Computed values

| formula | symmetry | theory | formation energy [eV per atom] |
|---|---|---|---|
| Nb14Al6BC7 | P63/m, no. 176 | r2SCAN | -0.5 |
| AuBeAl | F-43m, no. 216 | r2SCAN | -0.2 |
| IrMo17S36 | Cm, no. 8 | HSE06+D3 | -0.9 |
| TiRuO4 | Cmmm, no. 65 | r2SCAN | -2.2 |
| NaMgAlH6 | P321 | r2SCAN | -0.2 |
| Li4Mn11O24 | C2/m, no. 12 | r²SCAN+U | -1.9 |
| La3GaOS5 | Pnma | r2SCAN | -2.4 |
| Gd3Ni2B2N3 | I4/mmm, no. 139 | r2SCAN | -1.3 |
| HfTe4 | P21/m | r²SCAN+rVV10 | -0.6 |
| V2Mo3O12 | P21212, no. 18 | r²SCAN+U | -2.1 |
| Rb3Nb8O12 | P4mm, no. 99 | r2SCAN | -2.3 |
| GaNb3O9 | Pmc21, no. 26 | r2SCAN | -2.6 |
| Rb3Cu3W2S7 | P21, no. 4 | r2SCAN | -0.9 |
| K5Pd7Sc5Te19 | P3m1, no. 156 | r²SCAN+rVV10 | -1.0 |
| KTi2W5Bi | P4/nmm, no. 129 | r²SCAN+rVV10 | -0.1 |
| In12Ga11Si2P23 | P3m1, no. 156 | r²SCANh | -0.4 |
| Cd2SiS4 | I-4, no. 82 | r²SCAN+rVV10 | -0.8 |
| ZnThN2 | P3m1, no. 156 | HSE06 | -0.9 |
| LuBi3O6 | Cm, no. 8 | r²SCAN+U | -2.0 |
| Mg2VO3 | I4/mmm, no. 139 | r2SCAN | -2.7 |
| SbB3N3F3 | P1, no. 1 | r²SCAN+rVV10 | -1.8 |
| CsTa3S6 | P63/mcm, no. 193 | r2SCAN | -1.4 |
| NbNi2Pd | P21/m, no. 11 | r2SCAN | -0.3 |
| Tm2Ni3Si5 | Ibam, no. 72 | r2SCAN | -0.8 |
| BaPdO3 | P63/mmc, no. 194 | r2SCAN | -1.6 |
| PbTcO3 | R-3c, no. 167 | r2SCAN | -1.5 |
| CaBi2O(BO3)2 | Pnma, no. 62 | r²SCAN+rVV10 | -2.3 |
| Gd2Bi4O9 | I4/m, no. 87 | r2SCAN | -2.1 |
| CsMn3WSi8O24 | P2, no. 3 | r2SCAN | -2.7 |
| Mo6ZnGa3N2 | R32 | r2SCAN | -0.2 |
| Sr3Ga3Ge2SbO14 | P321, no. 150 | r2SCAN | -2.4 |
| Zn3(AsO4)2 | R3, no. 146 | r2SCAN | -1.5 |